crystal & space group & functional & calculated Eg [eV] \\
\hline
post-aragonite SrCO3 & Pmmn & LDA & 4.46 \\